DFT results

r2SCAN-D4/SMD//B3LYP-D4 predicts that the reaction of the F⁻ anion with Ge(OH)F2–SiH3 (model compound for SiGe) that cleaves the Ge–Si linkage in water (3 additional explicit H₂O, etchant at 1 mol L⁻¹, associative reaction path) (remark: this method missed its lab check) has a Gibbs energy of the reactant complex relative to the separated reactants (25 °C) of 11.9 kJ/mol, a Gibbs energy of the intermediate relative to the separated reactants (adduct, 25 °C) of -9.1 kJ/mol, a Gibbs energy of the second transition state relative to the separated reactants (Ge-O forms, Ge-Si breaks and H transfer, 25 °C) of 132.0 kJ/mol and a Gibbs energy of the product complex relative to the separated reactants (25 °C) of -32.2 kJ/mol. r2SCAN+rVV10 predicts that perovskite (BaTiO3)_8 containing 1 Ba-site Ca and 1 Ti-site Zr (1 SQS cell, stress = 0) (remark: not checked against measurements) has an energy relative to 0.875 perovskite BaTiO3 + 0.125 perovskite CaZrO3 of 52.6 meV per formula unit.